Relaxed structures from a DFT study of vanadium (V, which isn't a vacancy) on Si's site in SiC (P63mc)

They can include metastable forms and reference structures, such as a clean host or a free molecule. Learned potentials proposed many of the starting structures, and made any amorphous part.

A periodic cell (C200Si199V, net moment 1 μB), relaxed in DD-r2SCAN (15.1% exact exchange):
400
Lattice="15.3472 0 0 -7.6736 13.291 0 0 0 20.0951" pbc="T T T"
Si 6.139 -0.001 -0.001
Si 9.208 0 -0.001
Si 12.278 -0.001 -0.001
Si 1.534 2.658 0.003
Si -3.07 5.316 -0.002
Si 6.139 5.316 -0.002
Si 9.208 5.316 -0.002
Si -4.605 7.974 -0.002
Si -1.536 7.974 -0.001
Si 1.534 7.975 0
Si 4.604 7.974 -0.001
Si 7.673 7.974 -0.002
Si 0 10.632 -0.001
Si 3.069 10.632 -0.001
C 6.138 -0.001 1.883
C 9.208 -0.001 1.883
C 12.278 -0.001 1.884
C 1.534 2.657 1.902
C 4.61 2.66 1.874
C 7.674 2.658 1.882
C 10.742 2.658 1.882
C 13.806 2.66 1.874
C -3.07 5.316 1.883
C -0.003 5.318 1.882
C 3.072 5.318 1.882
C 6.139 5.316 1.883
C 9.208 5.316 1.883
C -1.536 7.974 1.882
C 1.534 7.974 1.885
C 4.605 7.974 1.882
C 7.674 7.973 1.883
C 10.742 7.973 1.883
C -3.07 10.629 1.881
C 0 10.632 1.884
C 3.069 10.632 1.884
C 6.139 10.629 1.881
C 9.208 10.629 1.881
C -4.603 13.282 1.874
C 7.672 13.282 1.874
Si -0.018 1.759 2.498
Si 3.087 1.759 2.498
Si 6.141 1.772 2.511
Si 9.208 1.772 2.511
Si 12.275 1.772 2.511
Si -1.536 4.43 2.51
Si 1.534 4.446 2.509
Si 4.605 4.43 2.51
Si 7.674 4.43 2.511
Si 10.742 4.43 2.511
Si -3.07 7.088 2.512
Si -0.002 7.091 2.514
Si 3.071 7.091 2.514
Si 6.139 7.088 2.512
Si 9.208 7.087 2.512
Si -4.604 9.744 2.511
Si -1.535 9.746 2.512
Si 1.534 9.747 2.513
Si 4.604 9.746 2.512
Si 7.673 9.744 2.511
Si -6.139 12.401 2.509
Si -3.069 12.399 2.511
Si 0 12.404 2.512
Si 3.069 12.404 2.512
Si 6.137 12.399 2.511
C -0.072 1.714 4.364
C 3.141 1.714 4.364
C 6.149 1.772 4.402
C 9.208 1.771 4.401
C 12.267 1.772 4.402
C -1.536 4.43 4.401
C 4.605 4.43 4.401
C 7.675 4.43 4.402
C 10.741 4.43 4.402
C 1.535 4.532 4.39
C -3.071 7.088 4.403
C -0.009 7.105 4.404
C 3.078 7.105 4.404
C 6.139 7.088 4.403
C 9.208 7.087 4.402
C -4.604 9.742 4.402
C -1.534 9.747 4.402
C 1.534 9.749 4.403
C 4.603 9.747 4.402
C 7.673 9.742 4.402
C -6.139 12.396 4.4
C -3.062 12.388 4.401
C 0.001 12.405 4.402
C 3.068 12.405 4.402
C 6.13 12.388 4.401
Si 9.208 0 5.023
V 1.534 2.666 4.965
Si 4.614 2.657 5.025
Si 7.677 2.659 5.024
Si 10.739 2.659 5.024
Si 13.802 2.657 5.025
Si -0.015 5.338 5.03
Si 3.084 5.338 5.03
Si 6.141 5.317 5.024
Si 9.208 5.316 5.024
Si 12.275 5.317 5.024
Si -1.54 7.981 5.026
Si 1.534 7.979 5.024
Si 4.609 7.981 5.026
Si 7.674 7.972 5.024
Si 10.742 7.972 5.024
Si -3.068 10.625 5.024
Si 0 10.633 5.023
Si 3.069 10.633 5.023
Si 6.137 10.625 5.024
Si 9.208 10.626 5.023
Si -4.595 13.268 5.025
Si -1.534 13.288 5.022
Si 4.603 13.288 5.022
Si 7.664 13.268 5.025
C 6.138 0 6.907
C 9.208 0 6.907
C 12.278 0 6.907
C 4.606 2.659 6.908
C 7.675 2.659 6.908
C 10.741 2.659 6.908
C 13.81 2.659 6.908
C -3.071 5.317 6.908
C -0.006 5.324 6.912
C 3.074 5.324 6.912
C 6.139 5.317 6.908
C 9.208 5.317 6.908
C -4.605 7.974 6.908
C -1.538 7.978 6.91
C 1.534 7.977 6.908
C 4.607 7.978 6.91
C 7.674 7.974 6.908
C -6.139 10.632 6.908
C -3.071 10.632 6.909
C -0.001 10.634 6.907
C 3.07 10.634 6.907
C 6.139 10.632 6.909
C -7.674 13.289 6.908
C -4.604 13.29 6.908
C 1.534 2.677 6.953
Si 1.534 0.89 7.531
Si 4.604 0.887 7.535
Si 7.673 0.886 7.536
Si 10.743 0.886 7.536
Si 13.812 0.887 7.535
Si 6.141 3.545 7.537
Si 9.208 3.545 7.537
Si 12.275 3.545 7.537
Si -0.007 3.551 7.541
Si 3.076 3.551 7.541
Si -1.538 6.207 7.54
Si 1.534 6.205 7.538
Si 4.607 6.207 7.54
Si 7.674 6.203 7.537
Si 10.742 6.203 7.537
Si -3.071 8.862 7.538
Si -0.001 8.862 7.537
Si 3.07 8.862 7.537
Si 6.14 8.862 7.538
Si 9.208 8.86 7.537
Si -4.605 11.518 7.538
Si -1.536 11.519 7.536
Si 1.534 11.52 7.536
Si 4.605 11.519 7.536
Si 7.674 11.518 7.538
C 1.534 0.887 9.426
C 4.604 0.888 9.426
C 7.673 0.887 9.426
C 10.743 0.887 9.426
C 13.812 0.888 9.426
C 6.14 3.546 9.427
C 9.208 3.545 9.427
C 12.276 3.546 9.427
C -0.006 3.55 9.433
C 3.075 3.55 9.433
C -1.537 6.206 9.429
C 1.534 6.204 9.428
C 4.606 6.206 9.429
C 7.674 6.203 9.427
C 10.742 6.203 9.427
C -3.071 8.862 9.428
C -0.001 8.862 9.427
C 3.07 8.862 9.427
C 6.14 8.862 9.428
C 9.208 8.861 9.427
C -4.605 11.52 9.427
C -1.535 11.52 9.426
C 1.534 11.52 9.426
C 4.604 11.52 9.426
C 7.674 11.52 9.427
Si 0 0.002 10.046
Si 3.069 0.002 10.046
Si 6.138 0.001 10.047
Si 9.208 0.001 10.047
Si 12.278 0.001 10.047
Si -1.537 2.66 10.049
Si 1.534 2.662 10.043
Si 4.605 2.66 10.049
Si 7.674 2.659 10.047
Si 10.742 2.659 10.047
Si -3.071 5.318 10.048
Si 6.139 5.318 10.048
Si 9.208 5.317 10.048
Si -4.605 7.975 10.048
Si -1.536 7.977 10.049
Si 1.534 7.976 10.048
Si 4.605 7.977 10.049
Si 7.674 7.975 10.048
Si -6.139 10.634 10.048
Si -3.07 10.634 10.048
Si 0 10.634 10.047
Si 3.069 10.634 10.047
Si 6.139 10.634 10.048
Si -0.002 5.32 10.05
Si 3.071 5.32 10.05
C 0 0.001 11.931
C 3.069 0.001 11.931
C 6.139 0.001 11.931
C 9.208 0.001 11.931
C 12.277 0.001 11.931
C -1.536 2.659 11.933
C 1.534 2.66 11.93
C 4.605 2.659 11.933
C 7.673 2.659 11.932
C 10.743 2.659 11.932
C -3.07 5.317 11.932
C -0.001 5.319 11.934
C 3.069 5.319 11.934
C 6.139 5.317 11.932
C 9.208 5.317 11.932
C -4.605 7.975 11.932
C -1.535 7.976 11.932
C 1.534 7.976 11.932
C 4.604 7.976 11.932
C 7.673 7.975 11.932
C -6.139 10.634 11.932
C -3.07 10.634 11.932
C 0 10.634 11.931
C 3.069 10.634 11.931
C 6.139 10.634 11.932
Si 0 1.774 12.559
Si 3.069 1.774 12.559
Si 6.139 1.773 12.56
Si 9.208 1.773 12.56
Si 12.277 1.773 12.56
Si -1.535 4.431 12.56
Si 1.534 4.432 12.56
Si 4.604 4.431 12.56
Si 7.673 4.431 12.56
Si 10.743 4.431 12.56
Si -3.07 7.089 12.56
Si 0 7.09 12.561
Si 3.069 7.09 12.561
Si 6.139 7.089 12.56
Si 9.208 7.089 12.56
Si -4.604 9.748 12.56
Si -1.535 9.748 12.56
Si 1.534 9.748 12.56
Si 4.604 9.748 12.56
Si 7.673 9.748 12.56
Si -6.139 12.406 12.559
Si -3.07 12.406 12.559
Si 0 12.406 12.559
Si 3.069 12.406 12.559
Si 6.139 12.406 12.559
C 0 1.773 14.45
C 3.069 1.773 14.45
C 9.208 1.772 14.449
C 7.673 4.431 14.45
C 10.743 4.431 14.45
C -3.07 7.089 14.45
C 6.138 7.089 14.45
C 9.208 7.089 14.45
C -4.604 9.747 14.449
C -1.535 9.747 14.45
C 4.604 9.747 14.45
C 7.673 9.747 14.449
C -6.139 12.405 14.449
C -3.07 12.406 14.45
C 0 12.405 14.45
C 3.069 12.405 14.45
C 6.139 12.406 14.45
C 6.139 1.772 14.45
C 12.277 1.772 14.45
C -1.535 4.431 14.45
C 1.534 4.431 14.45
C 4.604 4.431 14.45
C 0 7.089 14.451
C 3.069 7.089 14.451
C 1.534 9.747 14.45
Si 0 0.001 15.07
Si 3.069 0.001 15.07
Si 6.139 0 15.07
Si 9.208 0 15.07
Si 12.277 0 15.07
Si -1.535 2.659 15.07
Si 1.534 2.659 15.07
Si 4.604 2.659 15.07
Si 7.674 2.658 15.07
Si 10.743 2.658 15.07
Si -3.07 5.317 15.07
Si 0 5.317 15.071
Si 3.069 5.317 15.071
Si 6.139 5.317 15.07
Si 9.208 5.317 15.07
Si -4.604 7.975 15.07
Si -1.535 7.975 15.071
Si 1.534 7.975 15.071
Si 4.604 7.975 15.071
Si 7.673 7.975 15.07
Si -6.139 10.633 15.069
Si -3.07 10.633 15.07
Si 0 10.633 15.071
Si 3.069 10.633 15.071
Si 6.138 10.633 15.07
C 0 0 16.954
C 3.069 0 16.954
C 6.139 0 16.954
C 9.208 0 16.955
C 12.277 0 16.954
C -1.535 2.658 16.955
C 1.534 2.658 16.955
C 4.604 2.658 16.955
C 7.674 2.658 16.954
C 10.742 2.658 16.954
C -3.07 5.317 16.954
C 0 5.316 16.955
C 3.069 5.316 16.955
C 6.139 5.317 16.954
C 9.208 5.316 16.954
C -4.604 7.974 16.954
C -1.535 7.975 16.955
C 1.534 7.975 16.955
C 4.604 7.975 16.955
C 7.673 7.974 16.954
C -6.139 10.632 16.953
C -3.069 10.632 16.954
C 0 10.633 16.955
C 3.069 10.633 16.955
C 6.138 10.632 16.954
Si 1.534 0.887 17.583
Si 4.604 0.886 17.582
Si 7.673 0.886 17.583
Si 10.743 0.886 17.583
Si 13.812 0.886 17.582
Si 0 3.544 17.583
Si 3.069 3.544 17.583
Si 6.139 3.545 17.581
Si 9.208 3.544 17.582
Si 12.277 3.545 17.581
Si -1.535 6.203 17.582
Si 1.534 6.203 17.583
Si 4.604 6.203 17.582
Si 7.673 6.202 17.583
Si 10.743 6.202 17.583
Si -3.07 8.86 17.582
Si 0 8.861 17.584
Si 3.069 8.861 17.584
Si 6.139 8.86 17.582
Si 9.208 8.86 17.582
Si -4.605 11.518 17.581
Si -1.535 11.519 17.583
Si 1.534 11.519 17.583
Si 4.604 11.519 17.583
Si 7.673 11.518 17.581
C 1.534 0.886 19.475
C 4.604 0.885 19.471
C 7.673 0.886 19.473
C 10.743 0.886 19.473
C 13.812 0.885 19.471
C 0 3.544 19.475
C 3.069 3.544 19.475
C 6.14 3.545 19.47
C 9.208 3.544 19.472
C 12.276 3.545 19.47
C -1.536 6.202 19.472
C 1.534 6.202 19.474
C 4.605 6.202 19.472
C 7.674 6.202 19.473
C 10.742 6.202 19.473
C -3.07 8.859 19.472
C 0 8.86 19.474
C 3.069 8.86 19.474
C 6.139 8.859 19.472
C 9.208 8.859 19.472
C -4.605 11.516 19.47
C -1.535 11.518 19.473
C 1.534 11.518 19.474
C 4.604 11.518 19.473
C 7.673 11.516 19.47
Si 4.607 2.659 20.089
Si 7.674 2.658 20.093
Si 10.742 2.658 20.093
Si 13.809 2.659 20.089
Si -0.001 5.317 20.093
Si 3.07 5.317 20.093
Si -3.07 10.631 20.093
Si 6.139 10.631 20.093
Si 9.208 10.631 20.092
Si -4.604 13.287 20.089
Si 7.673 13.287 20.089

A periodic cell (C200Si199V, charge -1, net moment 2 μB), relaxed in DD-r2SCAN (15.1% exact exchange):
400
Lattice="15.3472 0 0 -7.6736 13.291 0 0 0 20.0951" pbc="T T T"
Si 6.137 0.001 0.002
Si 9.208 0.001 0.001
Si 12.278 0.001 0.002
Si 1.534 2.659 0.02
Si 7.673 2.66 0
Si 10.742 2.66 0
Si -3.071 5.317 -0.001
Si 6.139 5.317 -0.001
Si 9.208 5.317 0
Si -4.605 7.975 0
Si -1.537 7.975 0
Si 1.534 7.974 0.002
Si 4.605 7.975 0
Si 7.673 7.975 0
Si -6.139 10.632 -0.001
Si -3.071 10.632 0
Si -0.001 10.633 0.001
Si 3.069 10.633 0.001
Si 6.139 10.632 0
C 6.138 0 1.885
C 9.208 0.001 1.884
C 12.277 0 1.885
C 1.534 2.659 1.914
C 4.613 2.663 1.87
C 7.675 2.66 1.881
C 10.74 2.66 1.881
C 13.802 2.663 1.87
C -3.072 5.318 1.882
C -0.009 5.323 1.87
C 3.077 5.323 1.87
C 6.14 5.318 1.882
C 9.208 5.317 1.882
C -4.605 7.975 1.882
C -1.538 7.976 1.881
C 1.534 7.975 1.885
C 4.606 7.976 1.881
C 7.674 7.975 1.882
C -6.139 10.631 1.882
C -3.07 10.63 1.881
C -0.001 10.633 1.884
C 3.069 10.633 1.884
C 6.138 10.63 1.881
C -4.603 13.281 1.87
C 7.671 13.281 1.87
Si -0.026 1.758 2.516
Si 3.094 1.758 2.516
Si 6.141 1.775 2.515
Si 9.208 1.774 2.513
Si 12.275 1.775 2.515
Si -1.534 4.43 2.511
Si 4.602 4.43 2.511
Si 7.673 4.431 2.512
Si 10.742 4.431 2.512
Si 1.534 4.46 2.516
Si -3.07 7.089 2.512
Si -0.004 7.09 2.515
Si 3.073 7.09 2.515
Si 6.139 7.089 2.512
Si 9.208 7.089 2.512
Si -4.605 9.747 2.512
Si -1.537 9.746 2.513
Si 1.534 9.746 2.514
Si 4.605 9.746 2.513
Si 7.673 9.747 2.512
Si -6.139 12.407 2.511
Si -3.071 12.402 2.515
Si -0.001 12.406 2.514
Si 3.07 12.406 2.514
Si 6.14 12.402 2.515
C -0.132 1.696 4.351
C 3.201 1.696 4.351
C 6.167 1.774 4.403
C 9.208 1.773 4.402
C 12.248 1.774 4.403
C -1.537 4.432 4.4
C 4.605 4.432 4.4
C 7.675 4.432 4.402
C 10.74 4.432 4.402
C 1.534 4.583 4.351
C -3.072 7.09 4.402
C -0.016 7.113 4.403
C 3.085 7.113 4.403
C 6.141 7.09 4.402
C 9.208 7.089 4.402
C -4.605 9.744 4.402
C -1.535 9.747 4.402
C 4.604 9.747 4.402
C 7.673 9.744 4.402
C 1.534 9.75 4.403
C -6.139 12.404 4.4
C -3.057 12.38 4.403
C 0.002 12.404 4.403
C 3.066 12.404 4.403
C 6.125 12.38 4.403
Si 6.139 0 5.02
Si 9.208 0.001 5.022
Si 12.276 0 5.02
Si 4.618 2.647 5.017
Si 13.797 2.647 5.017
V 1.534 2.659 4.957
Si 7.681 2.659 5.024
Si 10.734 2.659 5.024
Si -3.067 5.315 5.021
Si 0.002 5.335 5.017
Si 3.066 5.335 5.017
Si 6.136 5.315 5.021
Si 9.208 5.318 5.023
Si -4.605 7.975 5.023
Si -1.54 7.982 5.024
Si 1.534 7.976 5.02
Si 4.608 7.982 5.024
Si 7.674 7.975 5.023
Si -6.139 10.636 5.021
Si -3.066 10.626 5.024
Si -0.001 10.633 5.022
Si 3.069 10.633 5.022
Si 6.134 10.626 5.024
Si -4.587 13.285 5.017
Si 7.656 13.285 5.017
C 6.138 0 6.907
C 9.208 0.001 6.908
C 12.277 0 6.907
C 4.607 2.659 6.909
C 7.675 2.66 6.91
C 10.74 2.66 6.91
C 13.809 2.659 6.909
C -3.071 5.317 6.908
C -0.003 5.319 6.909
C 3.071 5.319 6.909
C 6.139 5.317 6.908
C 9.208 5.317 6.908
C -4.605 7.975 6.908
C -1.538 7.976 6.91
C 1.534 7.975 6.907
C 4.606 7.976 6.91
C 7.674 7.975 6.908
C -6.139 10.633 6.908
C -3.07 10.63 6.91
C -0.001 10.633 6.908
C 3.069 10.633 6.908
C 6.139 10.63 6.91
C -4.604 13.288 6.909
C 7.672 13.288 6.909
C 1.534 2.659 7.01
Si 1.534 0.897 7.542
Si 4.599 0.889 7.533
Si 7.672 0.887 7.534
Si 10.744 0.887 7.534
Si 13.816 0.889 7.533
Si 0.009 3.539 7.542
Si 3.06 3.539 7.542
Si 6.136 3.543 7.535
Si 9.208 3.545 7.537
Si 12.28 3.543 7.535
Si -1.532 6.201 7.535
Si 1.534 6.198 7.533
Si 4.601 6.201 7.535
Si 7.672 6.202 7.535
Si 10.744 6.202 7.535
Si -3.07 8.861 7.537
Si -0.001 8.86 7.534
Si 3.069 8.86 7.534
Si 6.139 8.861 7.537
Si 9.208 8.862 7.535
Si -4.605 11.523 7.535
Si -1.537 11.52 7.534
Si 1.534 11.519 7.534
Si 4.605 11.52 7.534
Si 7.673 11.523 7.535
C 1.534 0.874 9.442
C 4.603 0.887 9.429
C 7.673 0.887 9.426
C 10.743 0.886 9.427
C 13.813 0.887 9.429
C 6.141 3.545 9.428
C 9.208 3.545 9.428
C 12.275 3.545 9.428
C -0.012 3.551 9.442
C 3.08 3.551 9.442
C -1.537 6.205 9.428
C 1.534 6.202 9.429
C 4.605 6.205 9.428
C 7.673 6.203 9.427
C 10.742 6.203 9.427
C -3.07 8.861 9.428
C -0.001 8.861 9.426
C 3.069 8.861 9.426
C 6.139 8.861 9.429
C 9.208 8.861 9.427
C -4.604 11.517 9.428
C -1.535 11.519 9.427
C 1.534 11.519 9.426
C 4.604 11.519 9.427
C 7.672 11.517 9.428
Si 0.001 -0.001 10.05
Si 3.067 -0.001 10.05
Si 6.136 0.002 10.045
Si 9.208 0.001 10.045
Si 12.279 0.002 10.045
Si -1.536 2.661 10.05
Si 1.534 2.659 10.038
Si 4.604 2.661 10.05
Si 7.673 2.659 10.046
Si 10.743 2.659 10.046
Si -3.07 5.317 10.046
Si -0.003 5.316 10.05
Si 3.071 5.316 10.05
Si 6.138 5.317 10.046
Si 9.208 5.317 10.046
Si -4.605 7.975 10.046
Si -1.535 7.975 10.046
Si 1.534 7.973 10.045
Si 4.604 7.975 10.046
Si 7.673 7.975 10.046
Si -6.139 10.634 10.046
Si -3.071 10.633 10.046
Si -0.001 10.633 10.045
Si 3.069 10.633 10.045
Si 6.139 10.633 10.046
C 3.071 -0.001 11.936
C 6.139 0 11.932
C 9.208 0 11.931
C 12.277 0 11.932
C 15.344 -0.001 11.936
C 1.534 2.659 11.932
C 4.606 2.658 11.936
C 7.673 2.658 11.932
C 10.742 2.658 11.932
C 13.81 2.658 11.936
C -3.07 5.317 11.932
C -0.001 5.319 11.936
C 3.069 5.319 11.936
C 6.138 5.317 11.932
C 9.208 5.317 11.932
C -4.605 7.975 11.932
C -1.535 7.976 11.932
C 1.534 7.976 11.932
C 4.603 7.976 11.932
C 7.673 7.975 11.932
C -6.139 10.633 11.932
C -3.069 10.633 11.932
C 0 10.633 11.931
C 3.069 10.633 11.931
C 6.138 10.633 11.932
Si 0 1.773 12.559
Si 3.068 1.773 12.559
Si 6.138 1.772 12.561
Si 9.208 1.772 12.559
Si 12.277 1.772 12.561
Si -1.535 4.43 12.56
Si 1.534 4.43 12.559
Si 4.603 4.43 12.56
Si 7.673 4.43 12.559
Si 10.743 4.43 12.559
Si -3.07 7.089 12.559
Si 0 7.089 12.561
Si 3.068 7.089 12.561
Si 6.138 7.089 12.559
Si 9.208 7.089 12.559
Si -4.605 9.748 12.559
Si -1.535 9.747 12.559
Si 1.534 9.747 12.559
Si 4.603 9.747 12.559
Si 7.673 9.748 12.559
Si -6.139 12.406 12.56
Si -3.07 12.406 12.561
Si -0.001 12.405 12.559
Si 3.069 12.405 12.559
Si 6.138 12.406 12.561
C 9.208 1.772 14.449
C 7.673 4.43 14.449
C 10.742 4.43 14.449
C -3.07 7.089 14.449
C 6.138 7.089 14.449
C 9.208 7.089 14.449
C -4.604 9.747 14.449
C -1.535 9.747 14.45
C 1.534 9.748 14.45
C 4.603 9.747 14.45
C 7.673 9.747 14.449
C 0 12.405 14.45
C 3.069 12.405 14.45
C -0.001 1.773 14.451
C 3.069 1.773 14.451
C 6.139 1.772 14.451
C 12.277 1.772 14.451
C -1.536 4.431 14.451
C 1.534 4.431 14.451
C 4.604 4.431 14.451
C 0 7.09 14.451
C 3.069 7.09 14.451
C -6.139 12.405 14.451
C -3.069 12.405 14.451
C 6.138 12.405 14.451
Si 0 0.001 15.072
Si 3.069 0.001 15.072
Si 6.139 0 15.072
Si 9.208 0 15.071
Si 12.277 0 15.072
Si -1.535 2.659 15.072
Si 1.534 2.659 15.072
Si 4.603 2.659 15.072
Si 7.673 2.658 15.071
Si 10.742 2.658 15.071
Si -3.07 5.317 15.07
Si 0 5.317 15.072
Si 3.069 5.317 15.072
Si 6.138 5.317 15.07
Si 9.208 5.317 15.07
Si -4.605 7.975 15.07
Si -1.535 7.976 15.071
Si 1.534 7.976 15.072
Si 4.603 7.976 15.071
Si 7.673 7.975 15.07
Si -6.139 10.633 15.07
Si -3.069 10.633 15.071
Si 0 10.633 15.071
Si 3.069 10.633 15.071
Si 6.138 10.633 15.071
C 0 0 16.955
C 3.069 0 16.955
C 6.139 0 16.955
C 9.208 0 16.955
C 12.277 0 16.955
C -1.535 2.659 16.955
C 1.534 2.659 16.955
C 4.603 2.659 16.955
C 7.674 2.658 16.954
C 10.742 2.658 16.954
C -3.071 5.317 16.952
C -0.001 5.317 16.955
C 3.069 5.317 16.955
C 6.139 5.317 16.952
C 9.208 5.317 16.953
C -4.605 7.975 16.953
C -1.535 7.976 16.954
C 1.534 7.976 16.955
C 4.604 7.976 16.954
C 7.673 7.975 16.953
C -6.139 10.632 16.952
C -3.069 10.633 16.954
C 0 10.633 16.955
C 3.069 10.633 16.955
C 6.138 10.633 16.954
Si 1.534 0.888 17.587
Si 4.604 0.886 17.584
Si 7.673 0.887 17.585
Si 10.743 0.887 17.585
Si 13.812 0.886 17.584
Si 0.001 3.544 17.587
Si 3.067 3.544 17.587
Si 6.139 3.545 17.582
Si 9.208 3.545 17.583
Si 12.276 3.545 17.582
Si -1.536 6.203 17.582
Si 1.534 6.203 17.584
Si 4.605 6.203 17.582
Si 7.673 6.203 17.583
Si 10.742 6.203 17.583
Si -3.07 8.861 17.583
Si -0.001 8.861 17.585
Si 3.069 8.861 17.585
Si 6.138 8.861 17.583
Si 9.208 8.861 17.583
Si -4.605 11.518 17.582
Si -1.535 11.519 17.585
Si 1.534 11.519 17.585
Si 4.604 11.519 17.585
Si 7.673 11.518 17.582
C 1.534 0.888 19.476
C 4.604 0.886 19.471
C 7.673 0.887 19.473
C 10.742 0.887 19.473
C 13.811 0.886 19.471
C 0.001 3.544 19.476
C 3.068 3.544 19.476
C 6.141 3.546 19.468
C 9.208 3.545 19.471
C 12.275 3.546 19.468
C -1.538 6.204 19.468
C 1.534 6.204 19.471
C 4.606 6.204 19.468
C 7.674 6.203 19.472
C 10.742 6.203 19.472
C -3.071 8.861 19.471
C -0.001 8.861 19.473
C 3.069 8.861 19.473
C 6.139 8.861 19.471
C 9.208 8.86 19.472
C -4.605 11.516 19.468
C -1.535 11.519 19.473
C 1.534 11.519 19.474
C 4.604 11.519 19.473
C 7.673 11.516 19.468
Si 4.607 2.661 20.093
Si 13.809 2.661 20.093
Si -0.004 5.319 20.093
Si 3.072 5.319 20.093
Si -4.605 13.288 20.093
Si 7.673 13.288 20.093
